DFT results

## electron attachment to an isolated La(SiH₃)Cl₂ molecule with dissociation into neutral LaCl₂ and the SiH₃⁻ anion
CCSD(T)//ωB97X-D3(BJ) results
remark: not checked against measurements
thermodynamic threshold energy at 0 K: 0.99 eV

## gas-phase ion-pair formation e⁻ + iPrCpH → C7H9⁺ (SMILES C[CH]C1=CC=CC1) + CH3⁻ + e⁻, parent molecule: 1-isopropylcyclopentadiene
CCSD(T)//ωB97X-D3(BJ) results
remark: not checked against measurements
thermodynamic threshold energy at 0 K: 9.50 eV

## gas-phase dissociative ionization e⁻ + SiCl2(OMe2) → SiCl(OMe2)⁺ + Cl + 2 e⁻
ωB97M-V//ωB97X-D3(BJ) results
remark: not checked against measurements
thermodynamic threshold energy at 0 K: 10.24 eV

## dissociative electron ionisation of an isolated GeH₂Cl₂ molecule into GeH₂Cl⁺, atomic chlorine and 2 outgoing electrons
B2GP-PLYP-D3(BJ)//ωB97X-D3(BJ) results
remark: not checked against measurements
thermodynamic threshold energy at 0 K: 11.99 eV

## gas-phase dissociative ionization e⁻ + InMe2(NMe2) → InMe2⁺ + NMe2 + 2 e⁻
r2SCAN-D4//ωB97X-D3(BJ) results
remark: not checked against measurements
thermodynamic threshold energy at 0 K: 8.32 eV

## gas-phase ion-pair formation e⁻ + TiMeF2 → TiMeF⁺ + F⁻ + e⁻
PBE0-D3(BJ)//ωB97X-D3(BJ) results
remark: not checked against measurements
thermodynamic threshold energy at 0 K: 10.30 eV

## dissociation of an isolated RuCl₂Br₂ molecule into RuClBr₂ and Cl⁻ upon capture of a free electron
B2GP-PLYP-D3(BJ)//ωB97X-D3(BJ) results
remark: not checked against measurements
thermodynamic threshold energy at 0 K: -0.77 eV

## CI₃⁻ formation by electron attachment to gas-phase CHI₃ with loss of a neutral hydrogen atom
B2GP-PLYP-D3(BJ)//ωB97X-D3(BJ) results
remark: not checked against measurements
thermodynamic threshold energy at 0 K: 1.41 eV

## gas-phase CF₃⁺ production via e⁻ + CF₃OO → CF₃⁺ + O₂ + 2e⁻, parent molecule: trifluoromethylperoxyl radical
CCSD(T)//ωB97X-D3(BJ) results
remark: not checked against measurements
thermodynamic threshold energy at 0 K: 10.71 eV

## dissociative ionization channel e⁻ + Ag(O₂CH) → O₂CH⁺ + Ag + 2e⁻ (gas phase, rearranged cation)
PBE0-D3(BJ)//ωB97X-D3(BJ) results
remark: not checked against measurements
thermodynamic threshold energy at 0 K: 10.52 eV

## the gas-phase dissociative ionization e⁻ + InMe(acac) → In(acac) + CH3⁺ + 2 e⁻, acac: acetylacetonato
r2SCAN-D4//ωB97X-D3(BJ) results
remark: not checked against measurements
thermodynamic threshold energy at 0 K: 10.85 eV

## gas-phase dissociative ionization e⁻ + GaMe2(SH) → GaMe(SH) + CH3⁺ + 2 e⁻
CCSD(T)//ωB97X-D3(BJ) results
remark: not checked against measurements
thermodynamic threshold energy at 0 K: 13.03 eV

## gas-phase dissociative electron attachment e⁻ + MoO(OEt) → MoO + OEt⁻
B2GP-PLYP-D3(BJ)//ωB97X-D3(BJ) results
remark: not checked against measurements
thermodynamic threshold energy at 0 K: 3.05 eV

## gas-phase dissociative electron attachment e⁻ + TiMe → Ti + CH3⁻
B2GP-PLYP-D3(BJ)//ωB97X-D3(BJ) results
remark: not checked against measurements; a ground state's spin is unsure
thermodynamic threshold energy at 0 K: 2.04 eV

## dipolar dissociation (DD) of an isolated SiH(NiPr₂) molecule by electron impact to give SiH⁻ and isomerized NiPr₂⁺
r2SCAN-D4//ωB97X-D3(BJ) results
remark: not checked against measurements
thermodynamic threshold energy at 0 K: 7.59 eV

## the gas-phase dissociative ionization e⁻ + InBr3(thf) → InBr2(thf) + Br⁺ + 2 e⁻, thf: tetrahydrofuran
PBE0-D3(BJ)//ωB97X-D3(BJ) results
remark: not checked against measurements
thermodynamic threshold energy at 0 K: 15.14 eV